Simulation summary

We ran LDA on tetragonal (P42/nmc) Hf0.5Zr0.5O2 with Ca on 3.12% of the cation sites and compensating vacancies on 1.56% of the O sites (clamped to the polar phase's (111) plane at 0% biaxial strain, in its own lowest orientation, one quasi-random Zr16Hf15CaO63 cell) (remark: not checked against measurements) and found that its ⟨ε<sub>∞</sub>⟩ is 5.34.

When wurtzite Al<sub>0.67</sub>Sc<sub>0.33</sub>N alloyed with Y at 4.17% of the cation sites (stress-free, one quasi-random Al30Sc16Y2N48 cell, single domain) is calculated with HSE06 (remark: not checked against measurements), the elastic constant C<sub>11</sub> is 301 GPa, the elastic constant C<sub>12</sub> is 149 GPa, the elastic constant C<sub>13</sub> is 133 GPa, the elastic constant C<sub>33</sub> is 194 GPa and the elastic constant C<sub>44</sub> is 103 GPa.

We ran HSE06 ΔSCF on r2SCAN+rVV10 geometries on a Si atom (in C4H12NSi; bonded to 2 C and N, and to O of the surface) of reacted SiMe2(NMe2)2 (split into C4H12NSi (on Al and O) and C2H6N (on Al)) on pristine α-Al<sub>2</sub>O<sub>3</sub>(0001) (coverage 0.73 per nm²) (remark: not checked against measurements; other products may be lower) and found that its ΔE<sub>b</sub>(Si 2p3/2) vs. gas-phase (CH3)2Si[N(CH3)2]2 (Si bonded to 2 N and 2 C) is 0.75 eV.

We ran r2SCAN+rVV10 on rescaled rev-vdW-DF2 geometries on As in place of one Si atom in the top plane of the Si/Ti-terminated C54-TiSi2(131) surface (axes a < b < c) (remark: the same calculation in rev-vdW-DF2 missed its lab check on pure metals) and found that its substitution energy of As for Si (As referenced to gas-phase AsH<sub>3</sub> minus 3/2 H<sub>2</sub>, Si to solid Si) is -1.52 eV and its energy of the impurity at this site relative to the same kind of site 4.6 Å deep (negative means more stable here) is -0.79 eV.

We ran r²SCAN on the N<sub>i</sub>-N<sub>i</sub> complex in GaN (gallium nitride) (charge +2, Cs symmetry, local vibrational mode: the 7th highest of 8 found about its light atoms, shared by the defect's N and N, in a phonon gap) (remark: the defect has a further local mode, which wasn't calculated) and found that its mode kinetic energy fraction on the second of the defect's two N atoms is 0.47, its fraction of the mode's kinetic energy on one of the two N atoms of the defect is 0.31, its squared amplitude of the normalized mass-weighted eigenvector on a Ga atom 1.90 Å from the defect N is 0.04, its fraction of the mode's kinetic energy on one N atom 1.36 Å from the defect N atom is 0.04 and its inclination to the c axis of the motion of the other atom of the defect's nitrogen pair is 90 °.

We ran r²SCAN on In-doped Σ9 (114)[1-10] symmetric tilt grain boundary in bcc Mo (one solute atom per 0.84 nm²) (remark: only its sign was checked against measurements) and found that its Rice-Wang strengthening energy per solute atom (positive = strengthening, negative = embrittling), solute in its most stable site on either fracture surface is -1.36 eV and its segregation-induced change in ideal work of fracture per unit area, solute at its most stable site on either fracture surface is -0.26 J m⁻².

We ran B3LYP-D4/C-PCM on the second transition state in the aqueous cleavage of the Si-F bond of Si(OSiH3)3-F (a cluster model of fluorinated SiO2) by water (helped by H3PO4) (3 further explicit waters, etchant at 1 mol/L, associative path; at this point: H transfer) and found that its interatomic distance r(Si-F) for the bond to the departing group is 1.713 Å and its imaginary frequency magnitude is 597 cm^-1.

We ran r²SCAN on an O atom (bonded to 1 Ga and 3 Zn; 3.01 Å from the defect) at an O vacancy holding one H (charge -1; as H on metal; the missing O was bonded to 1 In, 1 Ga and 1 Zn; nearest metals Zn at 1.5 Å, Ga at 1.6 Å, In at 2.4 Å, Ga at 3.1 Å and Zn at 3.3 Å) in amorphous In-Ga-Zn oxide (In:Ga:Zn = 1:3:2) (remark: not checked against measurements; a learned potential made the glass; the structure isn't a minimum in HSE06; metals trap two of the electrons, and in HSE06 such forms are almost never as stable as charge +1; without the cell's charged background, about 0.2 eV higher per unit of positive charge; with the core hole its sign may differ) and found that its O 1s XPS binding energy shift (initial-state approximation) referenced to the mean of all O sites in the defect-free film is 0.00 eV and its O 1s BE shift (initial state only, same atom, defective minus pristine) is -0.14 eV.

We ran ωB97M-V/SMD//B3LYP-D4 on the aqueous reaction H2O2 + GeHF(SiH3)2 → H2O + GeF(OH)(SiH3)2 (undissociated molecules at 1 mol/L in pure water, no explicit solvent) (remark: checked against only a few measurements) and found that its reaction free energy at 25 °C is -372.3 kJ mol⁻¹ and its electronic reaction energy ΔE is -390.5 kJ mol⁻¹.

When the reaction [MoOF(OH)<sub>3</sub>]⁻ + H<sub>2</sub>O ⇌ [MoOF(OH)<sub>4</sub>]²⁻ + H⁺ in aqueous solution is calculated with LC-ωPBE-D3(BJ)/SMD//B3LYP-D4 with no outer waters and a literature proton hydration energy (remark: the same calculation in ωB97M-V/SMD missed its lab check; the method's mean absolute error on like measurements is 4.1 log units), the pK_a at 25 °C is 20.6.

When lone Ti atom on a substrate-free pristine 1H-MoTe<sub>2</sub> single layer is calculated with RPBE on r2SCAN+rVV10 geometries (remark: not checked against measurements; assumes that the spin changes freely), the ΔE‡ for passage through the sheet from the most stable site is 3.10 eV.

We ran HSE06 (relaxed in HSE06) on nitrogen substituting for oxygen in amorphous indium gallium zinc oxide (In:Ga:Zn = 5:1:6) (remark: a learned potential made the glass; not checked against measurements, and a related check on crystals missed) and found that its standard deviation over sites of the effective correlation energy U is 0.51 eV.

We ran harmonic transition-state theory on rev-vdW-DF2 on the reaction SiI3OH* → SiI2OH* + I* on Si-terminated hexagonal MoSi2(10-11) (remark: this method missed its lab check on barriers) and found that its log10(k<sub>1</sub>/s⁻¹), forward step, T = 200 °C is 5.9, its log10(k<sub>1</sub>/s⁻¹), forward step, T = 300 °C is 7.0, its log10(k<sub>1</sub>/s⁻¹), forward step, T = 400 °C is 7.8 and its log10 of the reactive uptake coefficient per gas-surface collision at T = 300 °C is -4.4.

We ran r2SCAN+rVV10 on a neutral In atom on Al's site in H-covered AlN(0001)-2×2 with N adatoms (1.00 nm² cell) (remark: its k-points omit Γ, so the gap may be too wide) and found that its highest occupied level of the slab (with In in the top atomic layer (a covered site), relative to vacuum) is -6.16 eV, its lowest unoccupied level of the slab (with In in the top atomic layer (a covered site), relative to vacuum) is -1.98 eV, its highest occupied level of the slab (with In in the top atomic layer (a site that bears an adatom), relative to vacuum) is -6.03 eV and its lowest unoccupied level of the slab (with In in the top atomic layer (a site that bears an adatom), relative to vacuum) is -2.54 eV.

We ran PBEsol on YNiIn2 in Cmcm (r2SCAN structure, axes a < c < b) and found that its ballistic-limit conductance per cross-sectional area, current crossing the (001) plane is 0.314 ×10¹⁵ S/m², its ballistic-limit conductance per cross-sectional area, current crossing the (100) plane is 0.462 ×10¹⁵ S/m², its ballistic-limit conductance per cross-sectional area, current crossing the (010) plane is 0.327 ×10¹⁵ S/m², its ballistic-limit conductance per cross-sectional area, current crossing the (110) plane is 0.452 ×10¹⁵ S/m², its ballistic-limit conductance per cross-sectional area, current crossing the (101) plane is 0.435 ×10¹⁵ S/m² and its ballistic-limit conductance per cross-sectional area, current crossing the (011) plane is 0.354 ×10¹⁵ S/m².

We ran ωB97M-V//ωB97X-D3(BJ) on gaseous Ti(SH)2 (name: bis(sulfanyl)titanium) and found that its E(cation, optimized) − E(cation, neutral geometry) is -0.22 eV.